First-principles data

DFT-r2SCAN gives Ba2CePdO6 (Fm-3m) an E_form of -2.6 eV per atom.
DFT-HSE06 predicts that CaMn2Sb2 (I41md) has a volume of 27 A^3/atom.
DFT-r2SCAN gives Fe₂Mn₃O₈ (C2/m, No. 12) a volume of 11 A^3/atom.
DFT-r2SCAN gives K2SbF5 (Cmcm) an E_form of -2.8 eV per atom.
DFT-r2SCAN predicts that NiCsO₂ (C2/c, No. 15) has a net spin moment of 0.0 μB/atom.
DFT-HSE06 gives AgInSnSe4 (I-4) a theoretical electronic band gap of 1.6 eV. As measured, AgInSnSe4 (tetragonal) has a band gap of 0.94 eV.
AFQMC on cohesion (against r2SCAN) gives CdAs2O6 (P-31m) an AFQMC correction to the cohesive energy of 0.05 eV per atom.
HSE06, on r2SCAN+rVV10's cells predicts that Sr₃P₂S₈ (P3̄m1, No. 164) has a volume deformation potential a_V of the HSE06 gap of 2.91 eV and a rate of change of the HSE06 band gap with pressure of -67.0 meV per GPa.
DFT-HSE06 gives CaNaAs (F4̄3m, No. 216) a theoretical electronic band gap of 2.3 eV.
r2SCAN+D4 gives GaSe₆Br₃ (C2/m, No. 12) a volume of 34 A^3/atom.
DFT-r2SCAN predicts that LaAl(BO3)2 (R-3) has an E_form of -3.1 eV per atom.
r2SCAN+U predicts that MnNi₂TeO₆ (R3, No. 146) has a net spin moment of 0.5 μB/atom.